[PBE] tetragonal TaZr₂NbO₈ (P4̄m2, tetragonal): volume per atom = 11 Å3/atom